Calculations on the (01-13) surface of Nb₄Mn₆CoSi (P-3m1, trigonal) (spin polarisation off) with PBEsol yield a surface energy of 3.1 J/m2.
With r2SCAN, we obtain for the (10-11) surface of Nb₄V₃Mn₁₁ (P-3m1, trigonal) a surface energy of 2.3 J/m2.
With r2SCAN, we obtain for Ba₅TbTe₃ (P-1, triclinic) (remark: 4f moments left out) a magnetic moment per atom of 0.0 μB/atom.
With r2SCAN, we obtain for Ti₃Mo₄C₅ (R-3m, rhombohedral) a cell volume per atom of 11 Å^3/atom.
Calculations on Zn₂InAsN₄ (Pmn2₁, orthorhombic) with r2SCAN yield a ΔHf of -0.1 eV atom⁻¹.
Calculations on AlVBO₄ (Pnma, orthorhombic) (double counting: following, bands: r2scan, kelvin: 600) with r²SCAN+DMFT at 600 K, paramagnetic yield a computed energy gap of the paramagnetic state from dynamical mean-field theory of 4.4 eV and a largest long-lived local moment along one axis in paramagnetic DMFT of 3.00 μ_B.
Calculations on Y₂Zr₄O₁₁ (C2/m, monoclinic) with r2SCAN yield a ΔHf of -3.8 eV atom⁻¹.
With r²SCAN+U, we obtain for güggenite (Cu₂MgO₃) a ΔHf of -1.5 eV atom⁻¹.
With r2SCAN, we obtain for CaNF (C2/m, monoclinic) a largest site-resolved magnetic moment of 0.33 μ_B, a μ0M of 0.00 T and an energy by which FM order is favored over the best competing order of -67 meV per magnetic atom.
With r²SCAN+U, we obtain for Mg₃Mn₂O₅ (R-3m, rhombohedral) a largest site-resolved magnetic moment of 4.22 μ_B and an energy by which FM order is favored over the best competing order of -69 meV per magnetic atom.
Calculations on FeNb₅O₁₄ (C2/m, monoclinic) with r2SCAN yield a mass per unit volume of 4.54 g/cm³, an energy relative to the most stable decomposition products of 45 meV per atom and a cohesive energy Ec of 6.53 eV atom⁻¹.
With r2SCAN, we obtain for YMn2Co (R-3m) a computed Eg of 0.0 eV.
With r²SCAN+rVV10, we obtain for Ag₂Sn₂Te₃ (P2₁/c, monoclinic) a ΔHf of -0.1 eV atom⁻¹.
With r²SCAN+rVV10, we obtain for Sc₃InSe₆ (Fdd2, orthorhombic) a magnetic moment per atom of 0.0 μB/atom.
Calculations on CaSn₃Ta₂O₁₂ (P2/c, monoclinic) with r²SCAN+rVV10 yield a mass per unit volume of 7.25 g/cm³ and a cohesive energy Ec of 6.15 eV atom⁻¹.
Calculations on MgCN2 (Pnma) with diffusion Monte Carlo on cohesion (with LDA's fixed nodes, against r²SCAN+rVV10) yield a DMC correction to E_coh of -0.13 eV atom⁻¹.
With r2SCAN, we obtain for Cr₄Co₄Ga₃ (I4/mmm, tetragonal) a magnetic moment per atom of 0.0 μB/atom.
Calculations on the (210) surface of FeCo2Rh2 (P4/m) with r2SCAN yield a surface energy of 2.3 J/m2.
Calculations on A-type Ce₂O₃ with r²SCAN+U yield a shear modulus of elasticity of 45 GPa and a tensile modulus of 120 GPa.
Calculations on Mn₂NiGa (I4/mmm, tetragonal) with r2SCAN yield a mass per unit volume of 7.60 g/cm³, an energy relative to the most stable decomposition products of 54 meV per atom, a cohesive energy Ec of 3.72 eV atom⁻¹ and a total DOS at the Fermi energy of 0.64 per eV per atom.
With r2SCAN, we obtain for Li₃FeN₂ (Pmma, orthorhombic) a ΔHf of -0.5 eV atom⁻¹.
With r2SCAN, we obtain for CaMn₃Pt₂ (P6/mmm, hexagonal) a mass per unit volume of 8.82 g/cm³, a cohesive energy Ec of 4.44 eV atom⁻¹ and a total DOS at the Fermi energy of 0.264 per eV per atom.
With LDA+U, by the generalised Bloch theorem, we obtain for FeF₃ (P2₁/m, monoclinic) an energy lowering from the most stable collinear to a spiral spin structure, calculated with generalised Bloch boundary conditions of 3.5 meV per magnetic atom and a spin-spiral wavelength λ (generalised Bloch theorem) of 20 Å.
With r2SCAN, we obtain for MgSc₂ZrO₆ (R3, rhombohedral) a ΔHf of -3.6 eV atom⁻¹.